| formula | case | method | rms vibrational amplitude of copper along a single axis at 0 K with the HSE06 hybrid functional [angstrom] | rms vibrational amplitude of copper along a single axis at 298 K with the HSE06 hybrid functional [angstrom] |
|---|---|---|---|---|
| delafossite copper gallium oxide | element: Cu | harmonic phonons in HSE06 (as a correction to r²SCAN's) | 0.0459 | 0.093 |